Calculated properties

cubic Mg$_2$Sc$_6$N (Fm-3m); r2SCAN meta-GGA; electronic density of states near the Fermi level (within about 0.4 eV): 0.936 states/eV per atom
orthorhombic Ag$_3$SbTe$_4$ (Pmn2$_1$), tin dopant on an antimony site ($\mathrm{Sn_{Sb}}$), 1/4 substitution; GGA-PBEsol; substitution energy E$_{sub}$: -0.74 eV